Compound	System	Functional	Remark	Calculated Eg(doped) − Eg(undoped), taken between host-like band edges [eV]
Zn2SnO4 (P4122) doped with 3.1×10^21 cm^-3 Ce on Zn sites (12.5% substitution)	periodic supercell, dopant charge state q = 0, site next to 4 O, undoped r2SCAN cell parameters, SOC not included	LAK on r2SCAN geometries	the same calculation in HSE06 missed its lab check	0.197